With PBE, unrelaxed, we obtain for Gd2Sc2OsCl4 (Cc) a mean altermagnetic splitting in PBE of 0.037 eV, a largest altermagnetic splitting in PBE of 0.14 eV and a largest site moment in PBE of 6.92 μB.